Calculations on Ni2CuSn4 [R-3m] with HSE06 hybrid DFT yield a formation energy of -0.18 eV per atom.
Calculations on Ag2CdZn3Ga2S8 [P1] (at 2 GPa) with HSE06 hybrid DFT yield a calculated energy band gap of 2.76 eV.
Calculations on AlGaInScS6 [R3, no. 146] with r2SCAN meta-GGA yield an elastic stiffness coefficient c13 of 39.09 GPa, an elastic stiffness coefficient c33 of 119.1 GPa, an elastic stiffness coefficient c44 of 24.78 GPa, a Hill-averaged Poisson ratio of 0.308, a polycrystalline P-wave velocity of 5.538 km s⁻¹ and a polycrystalline transverse sound velocity of 2.914 km s⁻¹.
Calculations on RuMo2SiN2 [P4mm] with r2SCAN+rVV10 (remark: doubtful: it includes the strain energy of another functional's geometry) yield a formation energy of -0.31 eV per atom.
With HSE06 hybrid DFT, we obtain for CrPd6Au2 [C2/m] (remark: not the ground state) a magnetic moment per atom of 0.39 μB/atom.
Calculations on ZnGaAlS4 [I-4] (-2.4% biaxial strain in the (001) plane) with HSE06@PBE yield a calculated energy band gap of 4.03 eV.
With HSE06 hybrid DFT, we obtain for TlCs2Cl3 [Immm, no. 71] (cell parameters taken from Cs2TlBr3) a calculated energy band gap of 5.07 eV.
With rigid-ion Morse (force field), we obtain for Li2Si3O7 [Pbcm] (-0.8% uniaxial strain along [100]) a strain energy of 0.194 meV per atom and an applied uniaxial stress (σ > 0 for tension) of -0.656 GPa.
With DFT (PBEsol), we obtain for TaCa2O4 [I4/mmm, no. 139] a density of electronic states g(E) within roughly 0.2 eV on either side of the Fermi level of 0.343 states/eV per atom.
With DFT (PBEsol), we obtain for Ga2Mo3 [P4/mbm, no. 127] (remark: doubtful: two programs disagree under PBEsol) an extinction coefficient κ (λ = 589 nm) of 2.526 and an extinction coefficient κ (λ = 193 nm) of 1.695.
With r2SCAN meta-GGA, we obtain for PtCo2Nb [P4/mmm, no. 123] (cell parameters taken from VCo2Pt) a bulk modulus of 322 GPa.
Calculations on Ga2Ir2Fe2AlZr [P-4m2, no. 115] with MACE-MPA-0 (machine-learned potential) yield a bulk modulus of 176 GPa.
With DFT-LDA, we obtain for SnTe2 (tin ditelluride) [P63mc, no. 186] (uniaxial strain ε = -1.5% along [0001]) a density of electronic states g(E) within roughly 0.2 eV on either side of the Fermi level of 0.500 states/eV per atom.
Calculations on C16H6F4N2O2 [P21/c, no. 14] (external pressure of 2 GPa) with r2SCAN+D3(BJ) (remark: without LO-TO splitting) yield a highest optical phonon frequency at Γ of 3432 cm⁻¹.
Calculations on Nb3Ta10 [P-1, no. 2] (external pressure of 6 GPa) with DFT (PBEsol) yield a volume of 17.1 Å3/atom.
With B1WC, we obtain for SnSrSe2 [Cm, no. 8] a calculated min. direct gap of 1.061 eV.